## amorphous SiO2 with 4.1×10¹⁴ OH/cm², reaction O-H* + Ru(dmbd)(CO)3 → O-Ru(CO)3(dmbd·H)* (Ru(dmbd)(CO)3 = tricarbonyl(2,3-dimethylbutadiene)ruthenium) at a full inhibitor layer of bis(dimethylamino)dimethylsilane (bound by SiMe2(NMe2)2 + H* → SiC4H12N* + C2H7N; 2.1 per nm²), surface cell area 1.45 nm², p = 10 Pa
transition-state theory on rev-vdW-DF2//r²SCAN+rVV10 results
remark: not checked against measurements; one patch of a glass that a learned potential made; the product can fall back, so it assumes a further step that takes 1 s; the slab has a lower form; with estimated vibrations
log10 of the net turnover frequency in s⁻¹ at 150 °C, neglecting competing reactions: -29.9
log10 of the net turnover frequency in s⁻¹ at 250 °C, neglecting competing reactions: -25.3
log10 of the net turnover frequency in s⁻¹ at 350 °C, neglecting competing reactions: -23.7